We ran RS-DDH on a neutral O vacancy (next to 1 Ga, 1 Sb and 1 Ta) in Ga2TaSbO8 [Cmmm] (24-atom cell) and found that its calculated width of the largest electronic gap close to E$_F$ is 3.242 eV and its calculated gap between the highest occupied and lowest unoccupied levels is 3.242 eV. We ran PBEsol on neutral Mn on the Rh site in Al$_2$Co$_2$RhIrMn$_2$ [#115] (32-atom cell) (remark: doubtful) and found that its DOS near E$_F$ (about ±0.4 eV) is 0.563 states/eV per atom, its spin polarisation near the Fermi level is 75.07 %, its total spin moment per cell is 30.05 μ_B and its largest single-site spin moment (m$_{max}$) is 2.988 μ_B. We ran PBEsol on the (001) surface of ZrCoSi [Pnma] (17.6 Å film) and found that its vacuum work function is 3.5 eV. We ran r2SCAN+SOC on a neutral Pd-site vacancy (site 3 of 3) in Pd$_4$ScLa$_2$Si$_3$ [#115] (30-atom cell) and found that its DOS near E$_F$ (about ±0.4 eV) is 0.638 states/eV per atom. We ran MACE-MPA-0 (machine-learned potential) on In3Ga2ScN6 [Pmm2] and found that its volume per atom is 14 Å³/atom. When a (110) slab of W$_2$TaTi [#216] (11.2 Å film) is calculated with MACE-MPA-0 (machine-learned potential), the surface energy per unit area is 2.5 J m⁻². When neutral Sc on the Al site in AlScMgO$_4$ [#74] (28-atom cell) is calculated with r2SCAN, the average outward relaxation of the first-neighbor shell around the defect is 0.160 Å and the max. displacement of host atoms is 0.167 Å. We ran r2SCAN+D3(BJ) on a sheet of HfSeTe [#11] (1 layer) and found that its valence band maximum below the vacuum level is 5.1 eV. When Rh$_4$FeZrMg$_2$ [#123] is calculated with SOGGA, the DOS near E$_F$ (about ±0.4 eV) is 0.377 states/eV per atom, the spin polarisation near the Fermi level is -6.05 % and the largest single-site spin moment (m$_{max}$) is 3.207 μ_B. When the (110) surface of ScAlN2 [P4/nmm] (10.8 Å film) is calculated with HSEsol, the calculated lowest direct band-gap energy E$_{dir}$ is 1.851 eV. When Ta on the Hf site in beta-Mo$_2$HfO$_8$ (1 in 4) is calculated with vdW-DF2 (remark: doubtful: the moment doesn't fit the electron count, so bands are partly filled on this k-mesh), the total spin moment per cell is 0.897 μ_B and the largest single-site spin moment (m$_{max}$) is 0.252 μ_B. When BiSb$_3$S$_6$ [#11] is calculated with PBEsol, the formation energy from the elements is -0.3 eV atom⁻¹. When D019 InNi$_3$ is calculated with HSE06, the DOS near E$_F$ (about ±0.4 eV) is 0.368 states/eV per atom, the spin polarisation near the Fermi level is -35.02 % and the largest single-site spin moment (m$_{max}$) is 0.678 μ_B. When a (100) slab of ZnMg$_3$O$_4$ [#44] (5.2 Å film) is calculated with HISS, the calculated lowest direct band-gap energy E$_{dir}$ is 4.558 eV. When Ga$_3$CrTi$_4$ [#139] is calculated with r2SCAN, the DOS near E$_F$ (about ±0.2 eV) is 0.690 states/eV per atom. We ran PBEsol on a (001) film of NiPd$_2$ (about 12 Å thick ({110} on the underlying cubic axes)) and found that its total magnetic moment per atom is 0.5 μB per atom. When Cu$_3$PdLa$_2$Ge$_4$ [#115] is calculated with SOGGA, the DOS near E$_F$ (about ±0.4 eV) is 0.430 states/eV per atom. We ran LDA on a (100) slab of AlZn [#129] (4.2 Å film) and found that its DOS near E$_F$ (about ±0.2 eV) is 0.511 states/eV per atom. When In substituting for Hf in SrHfO3 [Pnma] (1 in 8) is calculated with HSE06, the ΔE$_{sub}$ is 9.1 eV. When Pt4SSe4Te3 [Pm] is calculated with HSE06+D3(BJ), the calculated band gap E$_g$ is 0.0 eV. We ran HLE16 on a (100) slab of stannite InZn$_2$CuS$_4$ (10.8 Å film) and found that its electron affinity is 4.2 eV. We ran r2SCAN on a sheet of GeSe and found that its unit-cell parameter a is 3.633 Å and its vertical distance between the top and bottom atoms is 1.425 Å. When AuNiPdMn [#119] is calculated with PBEsol, the DOS near E$_F$ (about ±0.4 eV) is 0.925 states/eV per atom and the largest single-site spin moment (m$_{max}$) is 3.720 μ_B. We ran LDA on MnCuTe$_2$ [#115] and found that its DOS near E$_F$ (about ±0.4 eV) is 0.452 states/eV per atom, its spin polarisation near the Fermi level is 70.54 % and its largest single-site spin moment (m$_{max}$) is 4.395 μ_B. When W$_3$TaSe$_8$ [#44] is calculated with r2SCAN+D3(BJ), the unit-cell parameter a is 3.337 Å, the cell parameter along the b axis is 25.92 Å and the cell length c is 5.782 Å. When MoCr$_5$V [#11] is calculated with PBEsol, the formation energy from the elements is 0.0 eV atom⁻¹. We ran r2SCAN+rVV10 on a sheet of Hf3Zr2S9Te [Cm] (2 layers) (remark: doubtful) and found that its electron affinity is 5.1 eV. We ran PBEsol on Ga on the Zn site in ZnHgMg$_2$Te$_4$ [#115] (1 in 4) (remark: doubtful) and found that its ΔE$_{sub}$ is 0.7 eV. When Si substituting for Ti in Ba2TiO4 [P21/c] (1 in 4) is calculated with r2SCAN, the ΔE$_{sub}$ is 0.4 eV. We ran HSE06+D3 on a sheet of Bi$_2$Se$_2$Te [#160] (1 layer) and found that its mean nearest-neighbour distance is 2.960 Å, its vertical distance between the top and bottom atoms is 7.081 Å and its unit-cell parameter a is 4.201 Å. When a (110) slab of Ge$_3$Si [#122] (11.9 Å film, hydrogen-capped) is calculated with MACE-MPA-0 (machine-learned potential), the γ (relative to bulk and molecular H$_2$) is 0.248 J m⁻². We ran rVV10 on a neutral S-on-Ga antisite (site 3 of 3) in In5Ga3Se5S3 [P3m1] (48-atom cell, from the pure elements) and found that its formation energy E$_f$ is 2.0 eV.